Simulation summary

Within PET-OMAD-S (machine-learned potential), a 2D sheet of GaTe is found to have a heat of formation of -0.30 eV atom⁻¹.
Within LDA, Y2TaSbO8 (Cm) (remark: doubtful: it includes the strain energy of another functional's geometry) is found to have a heat of formation of -3.10 eV atom⁻¹.
Within PET-OMAD-S (machine-learned potential), AgCuN (P-6m2) is found to have a heat of formation of 0.57 eV atom⁻¹.
PbGeSi4 (Imm2) was studied in PET-MAD-S 1.6 (machine-learned potential), where its heat of formation equals 0.21 eV atom⁻¹.
ordered W0.5Mo0.5S1.75Se0.25 (P3m1) was studied in LDA (remark: doubtful: it includes the strain energy of another functional's geometry), where its heat of formation equals -1.00 eV atom⁻¹.
Within LDA, WHfMo2S8 (P-6m2) (remark: doubtful: it includes the strain energy of another functional's geometry) is found to have a heat of formation of -1.12 eV atom⁻¹.
Within PET-MAD-S 1.6 (machine-learned potential), Y3GaN4 (P3m1) (remark: doubtful: it relaxed to a cell whose proportions differ from the given one's by over 8%) is found to have a heat of formation of -1.40 eV atom⁻¹.
Na3Cu2F5 (I4/mmm) was studied in PBEsol, where its heat of formation equals -1.92 eV atom⁻¹.
Ga2AlN2Sb (Imm2) was studied in PET-MAD-S 1.6 (machine-learned potential) (remark: doubtful: it relaxed to a cell whose proportions differ from the given one's by over 8%), where its heat of formation equals -0.32 eV atom⁻¹.
Within LAK, Zr2SiGeTe8 (Pmmm) (remark: doubtful: it includes the strain energy of another functional's geometry) is found to have a heat of formation of -0.17 eV atom⁻¹.
SnSi7C8 (P3m1) was studied in PET-MAD-S 1.6 (machine-learned potential), where its heat of formation equals -0.12 eV atom⁻¹.
CoCuAl3 (I4mm) was studied in PET-OMat-S (machine-learned potential), where its heat of formation equals -0.29 eV atom⁻¹.
LiLa4AuO8 (Cmmm) was studied in vdW-DF-cx, where its heat of formation equals -2.83 eV atom⁻¹.
Ba2BiTaO6 (C2/m) was studied in PBE, where its heat of formation equals -2.57 eV atom⁻¹.
Within PBEsol, Al2AsBi (R3m) is found to have a heat of formation of -0.10 eV atom⁻¹.
ZrOHCl (Pmm2) was studied in BLYP, where its heat of formation equals -1.39 eV atom⁻¹.